Simulation summary

NiCuAg3 (Cm) was studied in DFT-PBEsol, where its average volume per atom equals 14 Å³ per atom.